third transition state in the aqueous oxidation of the Si-P bond of SiH2(OH)-PH2 (a cluster model of phosphorus-doped silicon) by H2O2, 3 further explicit waters, etchant at 1 mol/L, multistep oxidation; at this point: P-O forms, Si-P breaks, O-O breaks and 2 H transfers; B3LYP-D4/C-PCM; Si-P distance (bond to the leaving group): 2.406 Å; magnitude of the imaginary frequency: 398 cm-1
the third transition state in the aqueous cleavage of the Si-P bond of SiH2(OH)-PH2 (a cluster model of phosphorus-doped silicon) by OH⁻, 3 further explicit waters, etchant at 1 mol/L, associative path; at this point: H transfer; B3LYP-D4/C-PCM; Si-P distance (bond to the leaving group): 3.988 Å; magnitude of the imaginary frequency: 1191 cm-1
SiH2(OH)–PH2 in aqueous solution, before any attack on the bond shown by the dash; B3LYP-D4/C-PCM; Si-P distance (bond to the leaving group): 2.260 Å
second intermediate in the aqueous oxidation of the Si-P bond of SiH2(OH)-PH2 (a cluster model of phosphorus-doped silicon) by peracetic acid, 3 further explicit waters, etchant at 1 mol/L, multistep oxidation; at this point: adduct after the oxidant has split; B3LYP-D4/C-PCM; Si-P distance (bond to the leaving group): 2.653 Å